Si vacancy with added 3 H near the interface of amorphous SiO2 on amorphous InGaZnO4, 1.8 Å into the amorphous SiO2 from interface 1; HISS (remark: one site in one model; shallow levels aren't counted; includes a wider rearrangement of the stack); most stable defect charge state with the Fermi energy at the amorphous InGaZnO4 valence-band edge 3 e; equilibrium charge state at EF = EC in a-InGaZnO4 -1 e
substitutional N on an O site near the amorphous Al2O3/amorphous InGaZnO4 interface, 6.5 Å into the amorphous InGaZnO4 from interface 1; TASK (remark: one site in one model; shallow levels aren't counted; includes a wider rearrangement of the stack; a lower state of another sort isn't counted; its depth differs with its charge); most stable defect charge state with the Fermi energy at the amorphous InGaZnO4 valence-band edge 7 e